Calculated properties

Formula & System & Method & Remark & Reverse barrier height, E$_{b}$,rev, from products at infinite separation on the surface [eV] & TS energy vs. gas-phase reactant [eV] \\
\hline
the reaction SiH2Cl2* → SiHCl2* + H* on Co/Si-terminated CoSi(100) precovered with 1.9 (EtCp) per nm² & 1.56 nm² cell & r2SCAN+rVV10//rev-vdW-DF2 & the same calculation in rev-vdW-DF2 missed its lab check on clean surfaces' barriers; the slab's lower magnetic state isn't used & 0.14 & -1.70 \\